BiSb5Se4S2Te3 in P1
functional: B3LYP
remark: doubtful: it includes the strain energy of another functional's geometry
mixing energy relative to Bi6Se4S2Te3 and Sb6Se4S2Te3 in the P-1 structure: 2.458 meV per atom